DFT results

With the study of doping limits (r²SCAN, against HSE06's band edges), we obtain for As1 B4 P3 (space group Pmn21) a p-type Fermi level limit above E_v of -1.21 eV and an n-type doping limit (E_CBM − E_F) of -0.32 eV.